Simulation summary

DFT-PBEsol predicts that Th2CeO6 (thorium cerium oxide) (No. 71) (+1.6% strain along the [001] axis, no transverse cell relaxation) (remark: doubtful) has an average electron effective mass of 9.19 mₑ.

DFT-PBEsol predicts that halite (NaCl) has an average electron effective mass of 0.39 mₑ.

PBE+D3(BJ) predicts that AsPN2F4 (No. 8) has an average electron effective mass of 0.94 mₑ.

PBE+D3(BJ) predicts that K5Sr2Sb3 (I4/mmm) has an average electron effective mass of 0.15 mₑ.